Computed values

diamond cubic Si in #227, Zn-Zn pair (Zn_Si–Zn_Si), charge 0, spin 1, about D3d symmetry, nucleus: Si with 4 Si at 2.36 Å, 2.36 Å from the atom with the most spin, mean of 6 alike; r2SCAN on HSE06 geometries (remark: the ground state is unsure; probably depends on the cell's size; the isotropic part lacks core polarization); ²⁹Si Fermi contact term: -0.03 MHz; ²⁹Si anisotropic HFCC A_aniso (A∥ = A_iso + 2A_aniso): -0.56 MHz